First-principles data

MFM capacitor at V = 0 (film: Pca21 ZrO2 (001), both electrodes: W (110)), 8 cation planes, bcc W electrodes strained to the film, abrupt interfaces, single domain, P relative to cubic fluorite, top interface with 1/2 O removed and 1/2 N added per outermost cation, P pointing toward the top interface | PBEsol on r2SCAN+rVV10 geometries (remark: not checked against measurements; includes any change in the interface's reconstruction) | energy change from the stoichiometric interface (relative to O2 and N2 at 0 K, uncorrected) 1.77 eV per O replaced
wurtzite ZnO (P63mc), Cu on Zn's site next to S on O's site, charge +1, spin 1, about Cs symmetry, nucleus: S with 1 Cu at 2.24 Å and 3 Zn at 2.29 Å, part of the defect, 2.24 Å from the atom with the most spin | HSE06 (remark: the isotropic part lacks core polarization) | isotropic ³³S hyperfine coupling a 16.2 MHz | axial ³³S hyperfine coupling b (A∥ = a + 2b) 19.9 MHz
cubic BAs (F-43m), chromium at the boron position (Cr(B)), most stable configuration of each charge state | HSE06 (remark: not checked against measurements) | transition level above the valence band top at a hydrostatic volume change of -1.5% (+1/0) 0.298 eV | transition level above the valence band top at a hydrostatic volume change of +1.5% (+1/0) 0.295 eV | transition level above the valence band top at -2% biaxial strain in the (001) plane in the most favourable orientation (+1/0) 0.081 eV | transition level above the valence band top at -1% strain under uniaxial stress along [110] in the most favourable orientation (+1/0) 0.185 eV | transition level above the valence band top at +1% strain under uniaxial stress along [110] in the most favourable orientation (+1/0) 0.156 eV
amorphous LaAlO3, reaction Al-O + H2 → Al-H + H-O of one molecule with one Al-O bond, at one 1.76 Å bond picked for a low transition state, with the attacked Al bonded to 4 O, and the leaving O to 1 Al and 3 La at angles of 84°, 123° and 131° to the bond | PBE0-D3(BJ) on r2SCAN+rVV10 geometries (remark: not checked against measurements; a learned potential made the glass; other bonds change too; the search is unsure in glasses with a metal) | energy of the molecule beside the bond before it reacts (relative to the free gas and the empty glass) 0.08 eV